Computed values

monoclinic TlNbO4 in P2/c, (010)-oriented surface
functional: HSE06, with the vacuum from r2SCAN
EA (HSE06): 4.14 eV
HSE06 ionization potential: 7.70 eV